Computed values

* CaSiF6 (calcium hexafluorosilicate) (Fm-3m): r2SCAN + SOC spin-orbit split-off energy 0.034 eV, magnitude of the valence-band spin splitting 0.00 meV, α (VB spin splitting) 0.00 eV Å, conduction band spin-splitting energy 0.00 meV, CB spin-splitting coefficient α 0.00 eV Å
* SrCa2Te3 (Immm): r2SCAN + SOC spin-orbit split-off energy 0.86 eV, magnitude of the valence-band spin splitting 0.00 meV, α (VB spin splitting) 0.00 eV Å, conduction band spin-splitting energy 0.00 meV, CB spin-splitting coefficient α 0.00 eV Å
* ordered Cd0.5Zn0.5Te0.5Se0.5 (I2_12_12_1): r2SCAN + SOC spin-orbit split-off energy 0.64 eV, magnitude of the valence-band spin splitting 0.00 meV, conduction band spin-splitting energy 0.00 meV
* Rb2LiScCl6 (Fm-3m): r2SCAN + SOC spin-orbit split-off energy 0.066 eV, magnitude of the valence-band spin splitting 0.00 meV, α (VB spin splitting) 0.00 eV Å, CB split-off energy 0.020 eV, conduction band spin-splitting energy 0.00 meV
* YCu3Se3 (R-3): r2SCAN + SOC spin-orbit split-off energy 0.18 eV, magnitude of the valence-band spin splitting 0.00 meV, α (VB spin splitting) 0.00 eV Å, conduction band spin-splitting energy 0.00 meV, CB spin-splitting coefficient α 0.00 eV Å
* LiAg2SbSe4 (I-4): r2SCAN + SOC spin-orbit split-off energy 0.21 eV, magnitude of the valence-band spin splitting 7 meV, α (VB spin splitting) 0.24 eV Å, conduction band spin-splitting energy 0.00 meV
* Ga2SiTe (I-42d): r2SCAN + SOC spin-orbit split-off energy 0.43 eV, magnitude of the valence-band spin splitting 0.00 meV, α (VB spin splitting) 0.05 eV Å, conduction band spin-splitting energy 0.00 meV
* CuScTe2 (P3m1): r2SCAN + SOC spin-orbit split-off energy 0.68 eV, magnitude of the valence-band spin splitting 0.00 meV, α (VB spin splitting) 0.18 eV Å, conduction band spin-splitting energy 0.00 meV